DFT results

low-density amorphous InGaZnO4 (5.53 g/cm³), O atom (bonded to 3 In and 1 Zn; to 2 In and 1 Zn without the defect; 3.91 Å from the defect) at an O vacancy (charge 0; the missing O was bonded to 3 In and 1 Ga; nearest metals In at 1.5 Å, Ga at 1.8 Å, In at 2.6 Å, In at 2.7 Å and Ga at 3.2 Å) by r2SCAN (remark: not checked against measurements; a learned potential made the glass; includes a lasting rearrangement of the glass; with the core hole its sign may differ) => initial-state contribution to the O 1s binding energy shift from the average over O atoms in the defect-free film -0.39 eV, initial-state chemical shift of the O 1s XPS binding energy from the same atom's defect-free value -0.14 eV
Cl-passivated Si(001)-(2×1) with −1.5% biaxial in-plane strain, reaction SiCl2(g) + Cl* → SiCl3* (insertion in a surface bond) at a surface Si atom, A = 2.29 nm² per surface cell by ωB97M-V//r2SCAN+rVV10 with a CCSD(T) cluster correction (remark: not checked against measurements) => activation energy from the adsorbed state 0.59 eV, ETS relative to separated reactants 0.29 eV, barrier for the reverse reaction 1.81 eV, overall activation energy, largest rise from any state to a later one 0.59 eV
gas-phase dissociative electron attachment e⁻ + MgEt(OH) → Mg(OH) + C2H5⁻ by CCSD(T)//ωB97X-D3(BJ) (remark: not checked against measurements) => thermodynamic energy threshold E_thr at 0 K 2.67 eV
gas-phase reaction SiMe(OH)3 → Si(OH)3 + Me by r2SCAN-D4//PBE0-D3(BJ) => BDE at 298 K 373.8 kJ mol⁻¹